First-principles data

Formula; Symmetry; Theory; ρ [g cm⁻³]; Mean nearest-neighbor separation [angstrom]; Unit-cell edge length a [angstrom]; Cell length c [angstrom]; Average distance from the In site to its 4 nearest neighbors [angstrom]
ordered InP0.5As0.5; P-4m2; PBEsol; 5.202; 2.584; 4.232; 11.96; 2.591